Calculated properties

We ran LC-ωPBE-D3(BJ)/SMD//B3LYP-D4 on the cleavage of the Si–Si bond in the Si cluster model Si(SiH₃)(OH)₂-SiH₃ by aqueous HF₂⁻ (3 further explicit waters, etchant at 1 mol/L, associative path) (remark: this method missed its lab check; in ωB97M-V/SMD it lies below a neighboring minimum, so is no barrier from that side) and found that its TS3 free energy referenced to the free reactants (H transfer, 25 °C) is 54.9 kJ mol⁻¹. When the reaction SiO* → O* + Si* on Ru(10-15) is calculated with RPBE//rev-vdW-DF2 (remark: the saddle has no imaginary mode on a rigid slab), the barrier height from the adsorbed reactant to the transition state is 1.13 eV and the apparent activation barrier, referenced to the gas-phase reactant is -2.37 eV.